Calculated properties

- non-crystalline In–Ga–Zn oxide with [In]:[Ga]:[Zn] = 1:3:2, Zn atom (bonded to 4 O; 3.87 Å from the defect) at an O vacancy (charge +2; the missing O was bonded to 1 Ga and 2 Zn; nearest metals Zn at 2.4 Å, Zn at 2.6 Å, Ga at 2.8 Å, Ga at 3.4 Å and Ga at 3.4 Å): r2SCAN meta-GGA (remark: such values missed their lab check; a learned potential made the glass) ⁶⁷Zn quadrupolar coupling constant C_Q 14.6 MHz, EFG asymmetry parameter η 0.50
- InGaZnO4 in the amorphous phase, Zn atom (bonded to 4 O; 3.46 Å from the defect) at an O vacancy holding one H (charge -1; as H on metal; the missing O was bonded to 3 In and 1 Ga; nearest metals In at 1.6 Å, In at 1.8 Å, In at 2.2 Å, Zn at 3.5 Å and Ga at 3.6 Å): LAK on r²SCAN geometries (remark: such values missed their lab check; a learned potential made the glass; metals trap two of the electrons, and in HSE06 such forms are almost never as stable as charge +1) ⁶⁷Zn quadrupolar coupling constant C_Q -14.4 MHz
- non-crystalline In–Ga–Zn oxide with [In]:[Ga]:[Zn] = 3:1:1, Zn atom (bonded to 4 O at 1.92 to 2.00 Å), defect-free, quenched sample 2: HSE06 on r²SCAN geometries (remark: such values missed their lab check; a learned potential made the glass) ⁶⁷Zn quadrupolar coupling constant C_Q -16.1 MHz
- non-crystalline In–Ga–Zn oxide with [In]:[Ga]:[Zn] = 5:1:6, Zn atom (with a share of the trapped electrons; neighbours O at 1.90, 1.93 and 2.05 Å; nearest metal In at 2.64 Å; 4.1 Å from the defect) at interstitial H (charge -1; as a hydroxyl; nearest metals Zn at 2.1 Å, In at 2.4 Å, Zn at 2.5 Å, Zn at 2.6 Å and Zn at 2.9 Å): LAK on r²SCAN geometries (remark: such values missed their lab check; a learned potential made the glass; the structure isn't a minimum in HSE06; it may ionize in a larger cell; metals trap two of the electrons, and in HSE06 such forms are almost never as stable as charge +1; includes a lasting rearrangement of the glass) ⁶⁷Zn quadrupolar coupling constant C_Q -20.5 MHz, EFG asymmetry parameter η 0.76